Calculated properties

MgHfBi (100) surface [#129], 4.3 Å thin film / DFT-r2SCAN / DOS within ~0.2 eV of EF 1.203 states/eV per atom